Simulation summary

When SrRu4P3 (P4/mmm) is calculated with DFT-r2SCAN, the ρλ product along the least favorable axis is 31.6 ×10⁻¹⁶ Ω m².
We ran DFT-r2SCAN on the Ba-Al compound BaAl2 (P6/mmm, #191) and found that its average Bader volume of Ba is 31.0 Å^3 and its average Bader volume of Al is 32.0 Å^3.